Simulation summary

We ran DD-RSH-CAM on a S(Te) center in rhombohedral Sb₂Te₃ (6c site, 3-fold coordinated by antimony, average site–Sb distance 3.00 Å) and found that its shortest S–Sb separation, defect charge 0 is 2.66 Å and its displacement of S from the lattice site in charge state 0 is 0.50 Å.